DFT results

| Crystal | Symmetry | Functional | Maximum DMFT instantaneous local moment √⟨m_z²⟩ [Bohr magnetons] | Largest long-time local moment (z component, paramagnetic DMFT) [Bohr magnetons] |
|---|---|---|---|---|
| GeVO4 | P-421m | r2SCAN+DMFT at 600 K, paramagnetic | 1.52 | 1.00 |